r2SCAN+rVV10 run on bare Ru(0001), reaction HfCp(NMe2)3 → Hf(C5H5)(NMe2)2* + NMe2* (HfCp(NMe2)3 = (cyclopentadienyl)tris(dimethylamido)hafnium) at a full inhibitor layer of CF3COOH (bound by CF3COOH → C2O2F3* + ½ H2; 6.3 per nm²), 1.57 nm² cell (remark: not checked against measurements; a surface atom is drawn up, over an unknown barrier; its electronic state is in doubt; the top may be a constrained point on the way into the layer) finished: transition-state energy referenced to the reactants at infinite separation = 5.72 eV, shift of the transition-state energy by the inhibitor, inhibited less uninhibited surface, each at its best site = 8.21 eV
rev-vdW-DF2//r2SCAN+rVV10 run on amorphous HfO2 with 6.7×10¹⁴ OH/cm², reaction O-H* + HfCp(NMe2)3 → O-Hf(C5H5)(NMe2)2* + HNMe2 (HfCp(NMe2)3 = (cyclopentadienyl)tris(dimethylamido)hafnium) at a full inhibitor layer of butanoic acid (bound by nPrCOOH + OH* → C4H7O2* + H2O; 5.0 per nm²), less one molecule per cell,, 1.19 nm² supercell (remark: not checked against measurements; a surface atom is drawn up, over an unknown barrier; an unconfirmed saddle; one patch of a glass that a learned potential made) finished: transition-state energy referenced to the reactants at infinite separation = 1.12 eV, surface reaction barrier starting from the adsorbed state = 1.93 eV, shift of the transition-state energy by the inhibitor, inhibited less uninhibited surface, each at its best site = 2.52 eV
optB88-vdW//r2SCAN+rVV10 run on amorphous Al2O3 with 7.2×10¹⁴ OH/cm², reaction [C5H7O2]* + MoO2Cl2 → Cl* + [C5H7O2]MoO2Cl* at a full inhibitor layer of acetylacetone (enol) (bound by Hacac + OH* → C5H7O2* + H2O; 3.6 per nm²), less one molecule per cell,, 1.11 nm² supercell (remark: not checked against measurements; a surface atom is drawn up, over an unknown barrier; from a constrained structure, not a true saddle; one patch of a glass that a learned potential made; the slab has a lower form; the top may be a constrained point on the way into the layer) finished: transition-state energy referenced to the reactants at infinite separation = 0.10 eV, surface reaction barrier starting from the adsorbed state = 0.57 eV
optB88-vdW//r2SCAN+rVV10 run on amorphous TiO2 with 4.1 OH per nm², reaction Ru(tmm)(CO)3 → Ru(tmm)(CO)2* + CO (Ru(tmm)(CO)3 = tricarbonyl(trimethylenemethane)ruthenium) at a full inhibitor layer of acetylacetone (enol) (bound by Hacac + OH* → C5H7O2* + H2O; 2.0 per nm²), 1.46 nm² cell (remark: not checked against measurements; an unconfirmed saddle; one patch of a glass that a learned potential made) finished: transition-state energy referenced to the reactants at infinite separation = 0.98 eV, surface reaction barrier starting from the adsorbed state = 2.01 eV, shift of the transition-state energy by the inhibitor, inhibited less uninhibited surface, each at its best site = 0.25 eV
rev-vdW-DF2//r2SCAN+rVV10 run on clean Cu(111), reaction RuO4 → RuO4* (between the inhibitors) at a full inhibitor layer of butanoic acid (bound by nPrCOOH → C4H7O2* + ½ H2; 6.1 per nm²), less one molecule per cell,, 1.48 nm² supercell (remark: not checked against measurements; the inhibitors move aside, over an unknown barrier; the top may be a constrained point on the way into the layer) finished: transition-state energy referenced to the reactants at infinite separation = -0.35 eV
rev-vdW-DF2//r2SCAN+rVV10 run on amorphous SiO2 with 4.1×10¹⁴ OH/cm², reaction O-[C5H15N2Si]* + Hf(NMe2)4 → O-Hf(NMe2)3* + [C5H15N2Si]NMe2 (Hf(NMe2)4 = tetrakis(dimethylamido)hafnium) at a full inhibitor layer of tris(dimethylamino)(methyl)silane (bound by SiMe(NMe2)3 + H* → SiC5H15N2* + C2H7N; 1.4 per nm²), less one molecule per cell,, 1.45 nm² supercell (remark: not checked against measurements; one patch of a glass that a learned potential made; the slab has a lower form) finished: transition-state energy referenced to the reactants at infinite separation = 0.74 eV, surface reaction barrier starting from the adsorbed state = 1.87 eV, reaction energy from the separated reactants to the adsorbed products = -0.04 eV, reaction energy between isolated reactants and isolated products = -0.10 eV
r2SCAN on r2SCAN+rVV10 geometries run on a-SiO2 with OH:Si = 1:6 (Si36O75H6 cell), reaction Si-O + H2 → Si-H + H-O of one molecule with one Si-O bond, local geometry of one site selected for a low transition state: Si–O 1.63 Å, Si–O–Si 138°, 4 O nearest neighbours at the attacked Si, 2 Si at the leaving O (remark: barely checked against measurements; the glass is a bond-switching model; probably about 0.2 eV too low, to judge by coupled cluster on molecules) finished: transition-state energy relative to the gas-phase molecule and pristine glass = 2.12 eV, ΔE‡ relative to the molecule's lowest minimum beside the bond = 2.15 eV
r2SCAN+rVV10 run on clean W(110), reaction AlMe2(OiPr) → AlMe(OiPr)* + Me* (AlMe2(OiPr) = isopropoxodimethylaluminium) at a full inhibitor layer of butanethiol (bound by BuSH → C4H9* + S* + ½ H2; 2.7 per nm²), 1.48 nm² supercell (remark: not checked against measurements; from a constrained structure, not a true saddle; the inhibitors move aside, over an unknown barrier; the top may be a constrained point on the way into the layer) finished: transition-state energy referenced to the reactants at infinite separation = -0.04 eV, shift of the transition-state energy by the inhibitor, inhibited less uninhibited surface, each at its best site = 2.94 eV
rev-vdW-DF2//r2SCAN+rVV10 run on hydroxylated monoclinic ZrO2(-111), with 4.5 bridging OH per nm², reaction O-H* + Hf(NMe2)4 → O-Hf(NMe2)3* + HNMe2 (Hf(NMe2)4 = tetrakis(dimethylamido)hafnium) at a full inhibitor layer of bis(dimethylamino)dimethylsilane (bound by SiMe2(NMe2)2 + H* → SiC4H12N* + C2H7N; 2.3 per nm²), less one molecule per cell,, 1.33 nm² cell (remark: not checked against measurements) finished: transition-state energy referenced to the reactants at infinite separation = -0.99 eV, surface reaction barrier starting from the adsorbed state = 0.47 eV, shift of the transition-state energy by the inhibitor, inhibited less uninhibited surface, each at its best site = 0.89 eV, reaction energy from the separated reactants to the adsorbed products = -1.48 eV, reaction energy between isolated reactants and isolated products = -2.06 eV
optB88-vdW//r2SCAN+rVV10 run on β-Si3N4(0001) with 6.0 OH and 6.0 NH per nm², reaction O-[C3H9Si]* + MoO2Cl2 → O-MoOCl2(O[C3H9Si])* at a full inhibitor layer of (dimethylamino)trimethylsilane (bound by SiMe3(NMe2) + H* → SiC3H9* + C2H7N; 2.0 per nm²), 1.50 nm² cell (remark: not checked against measurements; the slab has a lower form) finished: transition-state energy referenced to the reactants at infinite separation = 1.73 eV, surface reaction barrier starting from the adsorbed state = 2.20 eV, reaction energy from the separated reactants to the adsorbed products = -0.35 eV
rev-vdW-DF2//r2SCAN+rVV10 run on Cu2O(100) with bridging OH at an areal density of 5.6/nm², standing in for copper's native oxide, reaction O-H* + Ru(EtCp)(dmpd) → O-Ru(dmpd)* + EtCpH (Ru(EtCp)(dmpd) = (2,4-dimethylpentadienyl)(ethylcyclopentadienyl)ruthenium), 1.43 nm² supercell (remark: r2SCAN+rVV10 missed its lab check on barriers; a higher saddle may lie on the way) finished: transition-state energy referenced to the reactants at infinite separation = 0.99 eV
rev-vdW-DF2//r2SCAN+rVV10 run on clean C54-TiSi2(001) surface, reaction MoO2Cl2 → MoO2Cl* + Cl* at a full inhibitor layer of pyridine (bound by pyridine → C5H4N* + H*; 3.8 per nm²), less one molecule per cell,, 1.57 nm² supercell (remark: not checked against measurements; from a constrained structure, not a true saddle; the slab has a lower form) finished: transition-state energy referenced to the reactants at infinite separation = -4.50 eV